formula & space group & case & theory & remark & result \\
\hline
PbCdSn$_{2}$Sb$_{4}$ & I$\bar{4}$ & (001) plane strained biaxially by -0.8% & r²SCAN+rVV10 & - & electronic DOS in a window of about ±0.2 eV centered on the Fermi energy 0.324 states/eV per atom; E$_{strained}$ − E$_{unstrained}$ 0.413 meV/atom; avg. in-plane stress (+ = tension) -0.219 GPa \\
LaCu & Cmcm & - & DFT-HSE06 & - & electronic DOS in a window of about ±0.2 eV centered on the Fermi energy 0.631 states/eV per atom; average Fermi velocity 3.174 10⁵ m/s \\
Mg$_{2}$Au$_{2}$Al & C2/m & - & EAM (force field) & doubtful: it relaxed to a cell whose proportions differ from the given one's by over 8% & maximum phonon frequency at Γ (simulation cell) 272.7 cm⁻¹ \\
V3Zn6Al2Ga & C2/m & -2.25% biaxial strain in the (001) plane, other dimensions held & DFT-r2SCAN & without LO-TO splitting & highest optical phonon frequency at Γ 393 cm⁻¹ \\